Calculated properties

With DFT-LDA, we obtain for NiRu [Pm-3m] a density of states N(E) averaged over approximately E_F ± 0.2 eV of 1.101 states/eV per atom and a mean Fermi speed of 4.353 10⁵ m/s. Calculations on monoclinic aluminium niobate [#12] (+1.6% axial strain in the [010] direction) with PET-OMat-S (machine-learned potential) yield a V/N of 12.3 Å³/atom. Calculations on Gd2CuO4 [I4/mmm] (at 4 GPa) with GGA-PBEsol yield a density of states N(E) averaged over approximately E_F ± 0.2 eV of 0.118 states/eV per atom, a spin polarization near E_F of 18.21 % and a maximum site-projected spin moment of 6.770 Bohr magnetons. With r2SCAN+D3(BJ), we obtain for CN6O [#62] (+2.25% (001) biaxial strain, out-of-plane dimension fixed) a theoretical lowest direct bandgap of 4.010 eV.